First-principles data

compound & space group & case & method & result \\
\hline
Al2Pt3Sr & P6/mmm & - & DFT (r2SCAN) & ρ 11.03 g/cm³; energy relative to the most stable decomposition products -37 meV atom⁻¹; cohesive energy of the solid 5.44 eV per atom; N(EF) 0.22 per eV per atom \\
ordered Sc0.25Ga0.75N (31-3) & Cm & - & DFT (r2SCAN) & surface energy γ 1.6 J/m^2 \\
RbSiTe2 & I-42m & - & DFT (r2SCAN) & ρ 3.16 g/cm³; cohesive energy of the solid 3.09 eV per atom \\
CoBO3 (01-18) & R-3c & NM calculation & DFT (r2SCAN) & surface energy γ 1.8 J/m^2 \\
NiGe2F6 & Pa-3 & - & r²SCAN+U & maximum on-site magnetic moment 1.76 μ_B; spontaneous magnetization 0.00 T; ferromagnetic stabilization energy relative to the lowest competing magnetic order -1 meV per magnetic atom \\
Be3Ir4V (201) & Pmmn & - & DFT (r2SCAN) & vacuum work function 4.7 eV \\
Sb3AsS4Br4 (201) & P1 & - & r²SCAN+rVV10 & surface energy γ 0.2 J/m^2 \\
ordered Ge0.025Si0.975C & P3m1 & - & hybrid DFT (HSE06) & computed direct band gap 3.89 eV \\
GaOHF2 & Pnma & - & DFT (r2SCAN) & computed band gap 4.9 eV \\
NiLu & I4_1/amd & - & DFT (r2SCAN) & ρ 10.48 g/cm³; energy relative to the most stable decomposition products 10 meV atom⁻¹; cohesive energy of the solid 4.93 eV per atom; N(EF) 0.70 per eV per atom \\
Cs12Zn5GeSe12 & P1 & (001) surface & r²SCAN+rVV10 & surface energy γ 0.3 J/m^2 \\
K3Y2Zr4Co4Bi5Se2 & R3m & - & r²SCAN+rVV10 & average volume per atom 27 Å³ per atom \\
As2Se3 & C2/m & interstitial H & the study of a defect (r²SCAN+rVV10, against HSE06's band edges) & ΔHf of the defect at EF = E_VBM + Eg/2 in its most favorable growth limit 1.28 eV \\
Ti2Pm2O7 & Fd-3m & neutral O vacancy (V(O)), O-rich conditions & DFT (r2SCAN) & defect formation enthalpy ΔHf 6.0 eV \\
Li3SrSiO3N & P-1 & - & DFT (r2SCAN) & average volume per atom 11 Å³ per atom \\
Ba3PdP8F48 (101) & Amm2 & - & r²SCAN+rVV10 & surface energy γ 0.1 J/m^2 \\